Task: estimate the GGA-PBEsol result for the band of the antisymmetric Hf-O stretch of O bonded to three Hf (mixed with the skeletal bend at Hf bonded to Cl and six O; one mode per cell) at the reacting site before the step O-H* + O-HfCl3* → (O)2HfCl2* + HCl (earlier: HfCl4 binds at O-H and loses Cl as HCl) on hydroxylated (-111) surface of monoclinic HfO2 with 2.3 terminal OH/nm² and 2.3 bridging OH/nm² (simulation cell of 1.3 nm²) (remark: not checked against measurements).
Answer: IR intensity per cell from the dynamic dipole normal to the surface 80 km/mol

Task: estimate the rev-vdW-DF2 result for the band of the rock of CH3 bonded to Si (mixed with the antisymmetric Si-C stretch of CH3 bonded to Si; the 2nd highest in wavenumber of 3 such; 2 modes per cell) at the reacting site after the step SiMe3(NMe2) → SiMe3* + NMe2* on bare (0001) surface of α-Al2O3 (simulation cell of 1.4 nm²) (remark: not checked against measurements; the product may have lower forms).
Answer: IR intensity per cell from the dynamic dipole normal to the surface 0.7 km/mol

Task: estimate the GGA-PBEsol result for the band of the bend of SiH bonded to three Si (2 modes per cell) at the reacting site before the step Si-H* + Si(nPr)(OMe)3 → Si-Si(nPr)(OMe)2* + MeOH on Si(100)-(2×1), with one H on each dimer atom (1.2 nm² cell) (remark: not checked against measurements).
Answer: IR intensity per cell from the dynamic dipole normal to the surface 0.2 km/mol

Q: What does r2SCAN+rVV10 give for the band of the symmetric C-H stretch of CH2 bonded to C and N (one mode per cell) at the reacting site after the step O-H* + O-Hf(NEtMe)3* → (O)2Hf(NEtMe)2* + HNEtMe (earlier: Hf(NEtMe)4 binds at O-H and loses NEtMe as HNEtMe) on amorphous SiO2 with 4.1 OH/nm² (simulation cell of 1.5 nm²) (remark: not checked against measurements; one small patch, and a learned potential made the glass; the product may have lower forms)?
A: The IR intensity per cell from the dynamic dipole normal to the surface is 18 km/mol.

Q: What does r2SCAN+rVV10 give for the band of the Ge-Cl stretch of Cl bonded to Ge (mixed with the motion of the slab's own bonds; 9 modes per cell) on Ge(111) with a full monolayer of Cl in on-top sites (simulation cell of 1.2 nm²) (remark: not checked against measurements; this method's intensities are noisy on Si and Ge, and weak ones by twofold or more)?
A: The IR intensity per cell from the dynamic dipole normal to the surface is 50 km/mol.

Q: What does GGA-PBEsol give for the band of the umbrella of CH3 bonded to C (2 modes per cell) at the reacting site after the step N-H* + Hf(MeCp)2Me(OMe) → N-Hf(MeCp)2(OMe)* + CH4 on NH2/NH-terminated β-Si3N4(0001) (6.0 NH2 nm⁻², 6.0 NH nm⁻²) (simulation cell of 1.5 nm²) (remark: not checked against measurements; the product may have lower forms)?
A: The IR intensity per cell from the dynamic dipole normal to the surface is 1.8 km/mol.

Q: What does r2SCAN+rVV10 give for the band of the antisymmetric Si-C stretch of CH3 bonded to Si (mixed with the rock of CH3 bonded to Si; 2 modes per cell) at the reacting site after the step C-H* + SiMe3(NMe2) → C-SiMe3* + HNMe2 on diamond(111) with one C–H bond at each surface C atom (simulation cell of 0.9 nm²) (remark: not checked against measurements; the product may have lower forms)?
A: The IR intensity per cell from the dynamic dipole normal to the surface is 0.0 km/mol.

Task: estimate the GGA-PBEsol result for the band of the up-and-down vibration of H bonded to three Mo (mixed with the in-plane vibration of H bonded to three Mo; 2 modes per cell) at the reacting site after the step H2 → H* + H* (H2 dissociates at a bond to H) on clean Mo(110) (simulation cell of 1.1 nm²) (remark: not checked against measurements; the product may have lower forms).
Answer: IR intensity per cell from the dynamic dipole normal to the surface 0.4 km/mol

Task: estimate the r2SCAN+rVV10 result for the band of the scissor of AsH2 bonded to Si (one mode per cell) at the reacting site after the step AsH3(g) → AsH2* + H* (at the two atoms of one dimer (bare Si and bare Si)) on clean Si0.5Ge0.5(001)-2×1 (simulation cell of 2.5 nm²) (remark: not checked against measurements; this method's intensities are noisy on Si and Ge, and weak ones by twofold or more; the product may have lower forms).
Answer: IR intensity per cell from the dynamic dipole normal to the surface 2.5 km/mol